We ran r²SCAN+SOC on Ag2 La1 Pt3 [Cmmm] (on the lattice of LaRh2Pt3) and found that its density of states within about 0.2 eV of the Fermi energy is 0.433 states/eV per atom. When I1 K1 Mg1 Te1 [P3m1] is calculated with HSE06 (remark: doubtful: it includes the strain energy of another functional's geometry), the ΔH_f is -1.3 eV/atom.